With r²SCAN shifted to the HSE06 gap, we obtain for Nb2Ir2InBi in #122 a computed onset above band gap of 0.42 eV, an onset of direct absorption at 10 per μm of 1.91 eV, a direct absorption at 589 nm of 28 per μm and an efficiency of an ideal solar cell 0.5 μm thick by direct absorption of 22.6 %.